Computed values

At the DFT-PBEsol level, HfZrGe2O8 [C222] shows a calculated smallest direct gap of 3.063 eV.
At the vdW-DF-cx level, Al₂BN₃ [#156] shows a calculated smallest direct gap of 4.677 eV.